Calculated properties

| Compound | Symmetry | Method | Remark | Heat of formation [eV/atom] |
|---|---|---|---|---|
| Fe7Co6Ni | P2/m, monoclinic | revPBE | doubtful: it includes the strain energy of another functional's geometry | -0.1 |